First-principles data

Task: estimate the rVV10 result for monoclinic SnGe₂Br₆ (C2/m).
Answer: compression modulus 20 GPa

Task: estimate the r2SCAN result for cubic Ga₃ZnN₄ (P4̄3m).
Answer: calculated density 5.978 g/cm³, mean nearest-neighbor separation 1.947 angstrom, unit-cell parameter a 4.512 angstrom, average distance d_avg from Zn to the 4 nearest atoms 1.994 angstrom and average distance d_avg from Ga to the 4 nearest atoms 1.941 angstrom

Q: What does PBEsol give for orthorhombic SnGa₂CuSr (Imm2)?
A: The polycrystalline longitudinal elastic wave velocity vl is 3.837 km/s, the S-wave velocity of the polycrystalline material is 2.002 km/s and the Debye temperature from elastic wave velocities is 241.7 K.

Task: estimate the PBEsol on HSE06 bands with spin–orbit coupling result for 3R-silver aluminum oxide (biaxially strained by -0.75% in the (101̄0) plane).
Answer: isotropically averaged electron mobility μe at 300 K 95.12 cm² V⁻¹ s⁻¹, 300 K electron mobility averaged within the strain plane 113.9 cm² V⁻¹ s⁻¹ and μe at 300 K (⊥ strained plane) 57.58 cm² V⁻¹ s⁻¹

Task: estimate the SevenNet-0+D3(BJ) (machine-learned potential) result for cubic CaIn₂O₄ (calcium indium oxide) (Fd3̄m).
Answer: mean atomic volume 15 Å³/atom

Task: estimate the Stillinger-Weber (force field) result for CdHg2Zn2Se5 (R3m) (on the lattice of CdHg2Zn2S5).
Answer: frequency of the lowest Γ-point optical mode (negative values denote imaginary frequencies) 34.40 1/cm

Task: estimate the M05-2X result for Sr2AlNbO6 (P4/mmm) (remark: doubtful: the cell's symmetry or starting geometry may have kept it from a lower structure).
Answer: calculated minimum direct band gap 5.798 eV

Q: What does MACE-MPA-0 (machine-learned potential) give for orthorhombic HfAg₂Cs₂Se₄ (C222)?
A: The arithmetic mean of the Voigt and Reuss shear moduli is 11.46 GPa, the E_Hill is 28.91 GPa, the νH is 0.261, the polycrystalline longitudinal elastic wave velocity vl is 2.560 km/s, the S-wave velocity of the polycrystalline material is 1.456 km/s and the Debye temperature from elastic wave velocities is 149.8 K.

Q: What does PBEsol give for β-disodium disulfide ((0001) plane strained biaxially by +3%, remaining dimensions unchanged)?
A: The mean nearest-neighbor separation is 2.547 angstrom, the distance from sulfur to the closest atom in its first coordination shell is 2.159 angstrom and the longest S bond length in the first coordination shell is 2.159 angstrom.

Task: estimate the PBEsol result for KCl (muriate of potash) (fixed TlCl cell).
Answer: directionally averaged hole effective mass (harmonic mean) 1.668 m_e

Q: What does HSE12 give for tetragonal NiIr₅ (P4/mmm) (biaxially strained by -2% in the (110) plane)?
A: The calculated Eg is 0.0 eV.

Task: estimate the HSE06 result for tetragonal Co₂LaB₂ (I4/mmm) (under an applied pressure of 3 GPa).
Answer: D(E) averaged from about 0.2 eV below to about 0.2 eV above EF 0.272 states/eV per atom

Task: estimate the PBEsol result for triclinic Ca₄AsP₁₁ (P1).
Answer: electron effective mass 0.44 m_e

Task: estimate the PET-OMAD-S (machine-learned potential) result for monoclinic Sc₆Sb₂PS₃ (C2/m).
Answer: arithmetic mean of the Voigt and Reuss shear moduli 48.66 GPa, E_Hill 122.5 GPa, νH 0.259, polycrystalline longitudinal elastic wave velocity vl 5.758 km/s, S-wave velocity of the polycrystalline material 3.286 km/s and Debye temperature from elastic wave velocities 402.8 K

Task: estimate the PBEsol+D3(BJ) result for rhombohedral LaRbSSe (R3m) (fixed CsLaSSe cell).
Answer: calculated Eg 2.2 eV

Q: What does HSE06 give for monoclinic In₂Ba₃As₃P (C2) (under an applied pressure of 3 GPa)?
A: The longest In bond length in the first coordination shell is 2.701 angstrom and the ΔV/V0 is -6.358 %.